{"compound": "monoclinic Ca2AlOsO6", "space_group": "P2_1/c", "method": "r2SCAN", "electron effective mass [m_e]": 1.60}